Computed values

Task: estimate the LAK on r²SCAN geometries result for an O atom (bonded to 1 In and 3 Zn at 1.94 to 2.08 Å) in amorphous 3:1:2 indium-gallium-zinc oxide (quenched sample no. 2, free of defects) (remark: such values missed their lab check; a learned potential made the glass).
Answer: ¹⁷O C_Q 2.82 MHz

Q: What does rev-vdW-DF2 give for SiPh(OMe)3 adsorbed on Mo(110), with half a layer of O in threefold hollows (2×1) (coverage 0.55 per nm², intact)?
A: The shortest O-Mo bond length between adsorbate and surface is 2.43 Å.